Q: What does r²SCAN give for SrLaCuSTe$_{2}$ (Cmcm)?
A: The calculated density is 5.607 g/cm³, the mean distance to the closest neighbouring atom is 2.720 Å, the length of lattice vector a is 4.334 Å, the b lattice parameter is 14.38 Å, the cell parameter along the c axis is 10.98 Å and the mean separation ⟨d⟩ between copper and its 4 closest neighbors is 2.581 Å.

Task: estimate the r²SCAN result for CdHgSe$_{2}$ (P4/nmm) (4 + 4 superlattice).
Answer: calculated density 8.332 g/cm³, mean distance to the closest neighbouring atom 2.839 Å, length of lattice vector a 4.020 Å, cell parameter along the c axis 23.23 Å, mean separation ⟨d⟩ between cadmium and its 6 closest neighbors 2.845 Å and mean separation ⟨d⟩ between mercury and its 6 closest neighbors 2.882 Å

Q: What does PBEsol give for hexagonal neodymium sesquioxide?
A: The calculated density is 7.714 g/cm³, the mean distance to the closest neighbouring atom is 2.339 Å, the length of lattice vector a is 3.771 Å, the cell parameter along the c axis is 5.880 Å and the mean separation ⟨d⟩ between neodymium and its 7 closest neighbors is 2.429 Å.
Experimentally, it has a density of 7.24 g/cm³ (293 K) and a = 3.831, c = 5.999 Å (A-type).

Task: estimate the r²SCAN result for LaScAl$_{4}$ (Pmma) (2 + 2 superlattice).
Answer: calculated density 4.001 g/cm³, mean distance to the closest neighbouring atom 2.871 Å, length of lattice vector a 5.489 Å, b lattice parameter 5.601 Å, cell parameter along the c axis 7.878 Å and mean separation ⟨d⟩ between lanthanum and its 16 closest neighbors 3.325 Å